Calculated properties

formula	system	functional	remark	substrate work function before coating [eV]
bare Cu(111)	ordered monolayer of the thiol C11H24S (R-SH → RS* + ½ H2, R = undecyl), 3.64 molecules per nm², 1 per cell	BEEF-vdW on rev-vdW-DF2 geometries	not checked against measurements	4.99
(111) face of bare gold	ordered monolayer of the thiol C8H18S (R-SH → RS* + ½ H2, R = octyl), grafting density 5.49 molecules/nm², 2 per simulation cell	BEEF-vdW on rev-vdW-DF2 geometries	not checked against measurements; without the herringbone reconstruction	5.37
(111) face of bare silver	ordered monolayer of the phosphonic acid C10H6F17O3P (R-PO(OH)2 → RPO3H* + ½ H2, R = 1H,1H,2H,2H-perfluorodecyl), grafting density 2.78 molecules/nm², 1 per simulation cell	optB88-vdW on rev-vdW-DF2 geometries	not checked against measurements; noisy by about 0.05 eV	4.79
(110) face of bare molybdenum	ordered monolayer of the amine C4H11N (R-NH2 → RNH2*, R = butyl), grafting density 3.58 molecules/nm², 1 per simulation cell	optB88-vdW on rev-vdW-DF2 geometries	not checked against measurements; noisy by about 0.05 eV	4.85